First-principles data

| formula | case | theory | remark | result |
|---|---|---|---|---|
| amorphous In-Ga-Zn oxide (In:Ga:Zn = 4:1:1) | In atom (bonded to 5 O at 2.07 to 2.37 Å), defect-free, quenched sample 2 | r²SCAN with semicore states | such values missed their lab check, which had only other elements; a learned potential made the glass | ¹¹⁵In NQCC (C_Q) 252 MHz |
| a-InGaZnO4 (cooling rate 270 K/ps) | In atom (neighbours O at 2.06, 2.19, 2.27, 2.38 and 2.54 Å; H at 1.75 Å; nearest metal Zn at 3.09 Å; 1.75 Å from the defect) at interstitial H (charge -1; as H on metal; nearest metals In at 1.8 Å, Zn at 2.0 Å, Zn at 2.5 Å, Ga at 3.2 Å and Zn at 3.2 Å) | HSE06 on r²SCAN geometries | such values missed their lab check, which had only other elements; a learned potential made the glass; usually not the lowest form at this charge; includes a lasting rearrangement of the glass | ¹¹⁵In NQCC (C_Q) -507 MHz; electric-field-gradient (EFG) asymmetry η 0.20 |
| amorphous In-Ga-Zn-O (In:Ga:Zn = 1:3:2) | In atom (bonded to 5 O; to 6 O without the defect; 2.76 Å from the defect) at interstitial H (charge -1; as H on metal; nearest metals Zn at 1.9 Å, In at 1.9 Å, Ga at 2.6 Å, In at 2.8 Å and Zn at 2.8 Å) | HSE06 on r²SCAN geometries | such values missed their lab check, which had only other elements; a learned potential made the glass; usually not the lowest form at this charge; includes a lasting rearrangement of the glass | ¹¹⁵In NQCC (C_Q) 191 MHz |
| amorphous In-Ga-Zn oxide (In:Ga:Zn = 4:2:3) | In atom (bonded to 6 O; 3.48 Å from the defect) at interstitial H (charge -1; as H on metal; nearest metals Zn at 1.8 Å, In at 1.9 Å, Zn at 3.0 Å, Zn at 3.1 Å and In at 3.2 Å) | LAK on r²SCAN geometries | such values missed their lab check, which had only other elements; a learned potential made the glass; usually not the lowest form at this charge | ¹¹⁵In NQCC (C_Q) 170 MHz |
| amorphous In-Ga-Zn oxide (In:Ga:Zn = 5:1:3) | In atom (bonded to 6 O at 2.12 to 2.58 Å), defect-free, quenched sample 3 | r2SCAN | such values missed their lab check, which had only other elements; a learned potential made the glass | ¹¹⁵In NQCC (C_Q) 179 MHz; electric-field-gradient (EFG) asymmetry η 0.21 |
| amorphous In-Ga-Zn-O (In:Ga:Zn = 2:1:1) | In atom (neighbours O at 2.05, 2.13, 2.19, 2.24 and 2.36 Å; H at 1.91 Å; nearest metal Ga at 3.06 Å; 1.91 Å from the defect) at an O vacancy holding two H (charge 0; as two H on metals; the missing O was bonded to 3 In and 1 Zn; nearest metals In at 2.0 Å, In at 2.2 Å, In at 2.3 Å, Zn at 3.1 Å and Ga at 3.6 Å) | HSE06 on r²SCAN geometries | such values missed their lab check, which had only other elements; a learned potential made the glass | ¹¹⁵In NQCC (C_Q) 249 MHz; electric-field-gradient (EFG) asymmetry η 0.82 |
| indium zinc oxide (amorphous, 1 In per 1 Zn) | In atom (bonded to 6 O at 2.05 to 2.26 Å), quenched, defect-free, sample ID 4 | r2SCAN | such values missed their lab check, which had only other elements; a learned potential made the glass | ¹¹⁵In NQCC (C_Q) -193 MHz; electric-field-gradient (EFG) asymmetry η 0.65 |
| amorphous In-Ga-Zn-O (In:Ga:Zn = 5:1:6) | In atom (bonded to 5 O at 2.08 to 2.15 Å), quenched, defect-free, sample ID 1 | r2SCAN | such values missed their lab check, which had only other elements; a learned potential made the glass | ¹¹⁵In NQCC (C_Q) 252 MHz; electric-field-gradient (EFG) asymmetry η 0.34 |
| amorphous form of In2O3 | In atom (bonded to 6 O at 2.13 to 2.29 Å) (the higher in coupling of 2 such), quenched, defect-free, sample ID 4 | r²SCAN with semicore states | such values missed their lab check, which had only other elements; a learned potential made the glass | ¹¹⁵In NQCC (C_Q) 213 MHz |
| indium gallium oxide (amorphous, 3 In per 1 Ga) | In atom (bonded to 5 O at 2.02 to 2.30 Å), quenched, defect-free, sample ID 4 | HSE06 on r²SCAN geometries | such values missed their lab check, which had only other elements; a learned potential made the glass | ¹¹⁵In NQCC (C_Q) -274 MHz |
| amorphous In-Ga-Zn-O (In:Ga:Zn = 3:1:2) | In atom (bonded to 6 O; to 5 O without the defect; 3.97 Å from the defect) at an O vacancy (charge +2; the missing O was bonded to 1 In, 2 Ga and 1 Zn; nearest metals Zn at 2.0 Å, In at 2.1 Å, Ga at 2.2 Å, Ga at 2.3 Å and In at 3.7 Å) | LAK on r²SCAN geometries | such values missed their lab check, which had only other elements; a learned potential made the glass; includes a lasting rearrangement of the glass | ¹¹⁵In NQCC (C_Q) -411 MHz |
| amorphous In-Ga-Zn-O (In:Ga:Zn = 1:1:2) | In atom (bonded to 6 O; 3.89 Å from the defect) at an O vacancy (charge 0; the missing O was bonded to 2 In and 2 Zn; nearest metals Zn at 1.7 Å, In at 2.0 Å, In at 2.1 Å, Zn at 2.4 Å and In at 3.2 Å) | HSE06 on r²SCAN geometries | such values missed their lab check, which had only other elements; a learned potential made the glass | ¹¹⁵In NQCC (C_Q) 230 MHz |
| amorphous In-Ga-Zn-O (In:Ga:Zn = 2:1:2) | In atom (bonded to 4 O; to 5 O without the defect; 3.72 Å from the defect) at interstitial H (charge -1; as H on metal; nearest metals Ga at 1.7 Å, Ga at 1.8 Å, In at 2.7 Å, Zn at 3.0 Å and Ga at 3.3 Å) | r2SCAN | such values missed their lab check, which had only other elements; a learned potential made the glass; usually not the lowest form at this charge | ¹¹⁵In NQCC (C_Q) -189 MHz; electric-field-gradient (EFG) asymmetry η 0.37 |
| amorphous In-Ga-Zn-O (In:Ga:Zn = 10:1:1) | In atom (bonded to 5 O; 2.87 Å from the defect) at an O vacancy holding two H (charge 0; as two H on metals; the missing O was bonded to 3 In and 1 Zn; nearest metals In at 2.1 Å, In at 2.2 Å, Zn at 2.3 Å, In at 3.1 Å and In at 3.2 Å) | r2SCAN | such values missed their lab check, which had only other elements; a learned potential made the glass | ¹¹⁵In NQCC (C_Q) 264 MHz; electric-field-gradient (EFG) asymmetry η 0.34 |
| amorphous In-Ga-Zn-O (In:Ga:Zn = 2:2:1) | In atom (bonded to 5 O at 2.05 to 2.30 Å), quenched, defect-free, sample ID 5 | HSE06 on r²SCAN geometries | such values missed their lab check, which had only other elements; a learned potential made the glass | ¹¹⁵In NQCC (C_Q) -176 MHz |
| amorphous In-Ga-Zn-O (In:Ga:Zn = 3:2:1) | In atom (bonded to 6 O at 2.11 to 2.57 Å), quenched, defect-free, sample ID 2 | HSE06 on r²SCAN geometries | such values missed their lab check, which had only other elements; a learned potential made the glass | ¹¹⁵In NQCC (C_Q) 297 MHz |
| indium zinc oxide (amorphous, 5 In per 1 Zn) | In atom (bonded to 6 O; 3.99 Å from the defect) at interstitial H (charge -1; as a hydroxyl; nearest metals In at 2.7 Å, In at 2.8 Å, In at 2.8 Å, In at 2.8 Å and In at 2.9 Å) | LAK on r²SCAN geometries | such values missed their lab check, which had only other elements; a learned potential made the glass; metals trap two of the electrons, and in HSE06 such forms are almost never as stable as charge +1; includes a lasting rearrangement of the glass | ¹¹⁵In NQCC (C_Q) -172 MHz |
| indium zinc oxide (amorphous, 1 In per 3 Zn) | In atom (bonded to 4 O and 1 H; to 5 O without the defect; 1.90 Å from the defect) at an O vacancy holding one H (charge +1; as H on metal; the missing O was bonded to 1 In and 3 Zn; nearest metals In at 1.9 Å, Zn at 2.0 Å, Zn at 2.0 Å, Zn at 2.3 Å and Zn at 3.4 Å) | LAK on r²SCAN geometries | such values missed their lab check, which had only other elements; a learned potential made the glass; includes a lasting rearrangement of the glass | ¹¹⁵In NQCC (C_Q) 67 MHz |
| amorphous In-Ga oxide (In:Ga = 1:1) | In atom (bonded to 4 O and 1 H; to 5 O without the defect; 1.96 Å from the defect) at an O vacancy holding one H (charge +1; as H on metal; the missing O was bonded to 3 In; nearest metals In at 2.0 Å, In at 2.1 Å, In at 2.5 Å, Ga at 3.2 Å and In at 3.5 Å) | LAK on r²SCAN geometries | such values missed their lab check, which had only other elements; a learned potential made the glass; the sign means little, as η is near 1 | ¹¹⁵In NQCC (C_Q) 255 MHz |
| amorphous In-Ga-Zn-O (In:Ga:Zn = 3:1:1) | In atom (bonded to 5 O at 2.07 to 2.26 Å), quenched, defect-free, sample ID 4 | HSE06 on r²SCAN geometries | such values missed their lab check, which had only other elements; a learned potential made the glass | ¹¹⁵In NQCC (C_Q) -156 MHz |
| indium gallium oxide (amorphous, 1 In per 2 Ga) | In atom (bonded to 5 O; 3.24 Å from the defect) at an O vacancy (charge +2; the missing O was bonded to 1 In and 2 Ga; nearest metals Ga at 1.7 Å, Ga at 1.9 Å, In at 2.2 Å, In at 3.2 Å and Ga at 3.5 Å) | r2SCAN | such values missed their lab check, which had only other elements; a learned potential made the glass | ¹¹⁵In NQCC (C_Q) 286 MHz; electric-field-gradient (EFG) asymmetry η 0.71 |
| amorphous In-Ga-Zn oxide (In:Ga:Zn = 1:4:1) | In atom (bonded to 5 O at 2.04 to 2.22 Å), defect-free, quenched sample 2 | r²SCAN with semicore states | such values missed their lab check, which had only other elements; a learned potential made the glass | ¹¹⁵In NQCC (C_Q) -277 MHz |